Calculated properties

r2SCAN + spin-orbit coupling run on Cs2MgCdBr6 (R-3m) finished: valence spin splitting = 0.00 meV, valence spin splitting coefficient α = 0.00 eV Å, conduction spin splitting = 0.00 meV, conduction spin splitting coefficient α = 0.00 eV Å
r2SCAN + spin-orbit coupling run on CsAsP2O8 (P-3) finished: valence spin splitting = 0.00 meV, valence spin splitting coefficient α = 0.00 eV Å, conduction spin splitting = 0.00 meV, conduction spin splitting coefficient α = 0.00 eV Å